First-principles data

## Cu (Fm-3m, cubic), (111) cleavage through a layer of substitutional Ag on Cu sites, 4.52 Ag per nm² or 1 per 4 primitive cells of the plane, neutral cell, cut between atomic planes 2.06 Å apart
RPBE on rescaled r²SCAN geometries results
remark: not checked against measurements
change in the work of rigid separation from the pure host value, per silver atom: -0.36 eV
σ_max of the rigid traction–separation curve (estimated at the r²SCAN peak position): 15.5 GPa
peak traction change Δσ_max/σ_max,0 relative to the pure crystal (estimated at the r²SCAN peak opening): -10.3 %